Task: estimate the r2SCAN+rVV10 result for the reaction N(g) → N(surface) on initially bare W(110), after adsorbing 4.7 N per nm² (0.85 nm² cell) (remark: this method missed its lab check).
Answer: mean reaction energy (from zero up to this coverage) -6.97 eV

Task: estimate the RPBE//r2SCAN+rVV10 result for the reaction 1/2 O2(g) → O(surface) on TaN(100) slab (cubic polymorph), initially bare, with O surface coverage of 10.4 atoms per square nanometre (0.77 nm² supercell) (remark: not checked against measurements; a lower structure may exist; a rebuilt layer, which a real surface needn't reach; r2SCAN+rVV10's magnetism here may be an artefact; the slab may be too thin; the starting surface has a lower form).
Answer: mean reaction energy (from zero up to this coverage) -3.97 eV and mean reaction energy (from 7.8 per nm² up to this coverage) -4.31 eV

Q: What does rev-vdW-DF2//r2SCAN+rVV10 give for the reaction HCl(g) → HCl(surface, split or whole) on rearranged model of OH-containing a-SiO<sub>2</sub> with HCl adsorbed at an areal density of 0.7 nm⁻² (1.45 nm² supercell) (remark: not checked against measurements; a rebuilt layer, which a real surface needn't reach; one patch of a glass that a learned potential made)?
A: The mean reaction energy (from zero up to this coverage) is -0.62 eV.

Q: What does RPBE//r2SCAN+rVV10 give for the reaction O(surface) + 2 HF(g) → 2 F(surface) + H2O(g) on originally bare rutile-type SnO<sub>2</sub>(110) slab with 3.1 O nm⁻² removed and 2 F added in place of each (1.29 nm² supercell) (remark: not checked against measurements; sensitive to the slab's thickness)?
A: The mean reaction energy (from zero up to this coverage) is -1.35 eV and the mean reaction energy (from 2.3 per nm² up to this coverage) is -0.98 eV.

Task: estimate the RPBE//r2SCAN+rVV10 result for the reaction HF(g) → HF(surface, split or whole) on hydroxylated monoclinic ZrO<sub>2</sub> (001) surface with 7.5 bridging OH/nm², after uptake of 1.9 HF/nm² (1.07 nm² supercell) (remark: not checked against measurements).
Answer: mean reaction energy (from zero up to this coverage) -0.85 eV and mean reaction energy (from 0.9 per nm² up to this coverage) -0.85 eV

Task: estimate the HSE06//r2SCAN+rVV10 result for the reaction H(surface) + HF(g) → F(surface) + H2(g) on 4H-SiC(000-1) with each top C singly capped by H, 12.2 H per nm² of which are replaced by F (0.98 nm² supercell) (remark: r2SCAN+rVV10 missed its lab check on metals; a rebuilt layer, which a real surface needn't reach; on the hexagonally stacked one of this polytype's two terraces).
Answer: mean reaction energy (from zero up to this coverage) 0.16 eV and mean reaction energy (from 9.2 per nm² up to this coverage) -0.99 eV

Task: estimate the HSE06//r2SCAN+rVV10 result for the reaction 2 N(surface) + 3 H2O(g) → 3 O(surface) + 2 NH3(g) on rearranged bare β-phase Si<sub>3</sub>N<sub>4</sub>(0001) after 2.7 replacements per nm² of 2 N by 3 O (1.50 nm² supercell) (remark: not checked against measurements; a rebuilt layer, which a real surface needn't reach; its edge-sharing tetrahedra may be unusually reactive).
Answer: mean reaction energy (from 2.0 per nm² up to this coverage) -5.26 eV

Task: estimate the r2SCAN+rVV10 result for the reaction 1/2 H2(g) → H(surface) on H-terminated Ge(111) (one H per top Ge atom) with 9.6 H per nm² additionally adsorbed (1.25 nm² supercell) (remark: this method missed its lab check on metals; a rebuilt layer, which a real surface needn't reach).
Answer: mean reaction energy (from zero up to this coverage) 0.21 eV and mean reaction energy (from 6.4 per nm² up to this coverage) 0.19 eV

Task: estimate the RPBE//r2SCAN+rVV10 result for the reaction HI(g) → I(surface) + 1/2 H2(g) on initially clean Au(100) after adsorption of 3.0 I atoms per nm² (1.34 nm² supercell) (remark: r2SCAN+rVV10 missed its lab check).
Answer: mean reaction energy (from zero up to this coverage) -0.68 eV

Task: estimate the RPBE//r2SCAN+rVV10 result for the reaction H2O(g) → O(surface) + H2(g) on initially bare Pd(111), after adsorbing 15.3 O per nm² (0.79 nm² cell) (remark: r2SCAN+rVV10 missed its lab check; a rebuilt layer, which a real surface needn't reach; its electronic state is in doubt; r2SCAN+rVV10's magnetism here may be an artefact).
Answer: mean reaction energy (from zero up to this coverage) 2.05 eV

Task: estimate the r2SCAN+rVV10 result for the reaction Br(g) → Br(surface) on initially clean Mo(100) after adsorption of 5.1 Br atoms per nm² (0.79 nm² supercell) (remark: this method missed its lab check; r2SCAN+rVV10's magnetism here may be an artefact).
Answer: mean reaction energy (from zero up to this coverage) -4.41 eV

Task: estimate the HSE06//r2SCAN+rVV10 result for the reaction O(surface) + 1/2 S2(g) → S(surface) + 1/2 O2(g) on originally bare a-Al<sub>2</sub>O<sub>3</sub> slab with 5.4 S atoms/nm² substituted on O sites (1.11 nm² supercell) (remark: not checked against measurements; a rebuilt layer, which a real surface needn't reach; one patch of a glass that a learned potential made).
Answer: mean reaction energy (from zero up to this coverage) 2.19 eV

Task: estimate the r2SCAN+rVV10 result for the reaction HBr(g) → Br(surface) + 1/2 H2(g) on Br-covered buckled-dimer Si<sub>0.5</sub>Ge<sub>0.5</sub>(100)-p(2×2) (9.8 Br per nm², starting from the bare surface) (1.23 nm² supercell) (remark: this method missed its lab check on metals; a rebuilt layer, which a real surface needn't reach; one random arrangement of the alloy).
Answer: mean reaction energy (from zero up to this coverage) -1.27 eV

Task: estimate the r2SCAN+rVV10 result for the reaction 1/2 O2(g) → O(surface) on initially bare RuAl(110), after adsorbing 4.0 O per nm² (1.00 nm² cell) (remark: this method missed its lab check; a rebuilt layer, which a real surface needn't reach; r2SCAN+rVV10's magnetism here may be an artefact).
Answer: mean reaction energy (from zero up to this coverage) -3.79 eV and mean reaction energy (from 1.0 per nm² up to this coverage) -3.96 eV

Task: estimate the HSE06//r2SCAN+rVV10 result for the reaction O(surface) + F2(g) → 2 F(surface) + 1/2 O2(g) on reconstructed, F-bearing fluorinated wurtzite ZnO(10-10) after substitution of F for O (1.5 O sites per nm², 2 F per site) (1.34 nm² supercell) (remark: not checked against measurements; a rebuilt layer, which a real surface needn't reach).
Answer: mean reaction energy (from zero up to this coverage) -3.48 eV

Q: What does r2SCAN+rVV10 give for the reaction HI(g) → I(surface) + 1/2 H2(g) on initially bare Si(111), with adatoms and rest atoms (2×2), after adsorbing 3.9 I per nm² (1.53 nm² cell) (remark: this method missed its lab check on metals; a rebuilt layer, which a real surface needn't reach)?
A: The mean reaction energy (from zero up to this coverage) is -1.99 eV.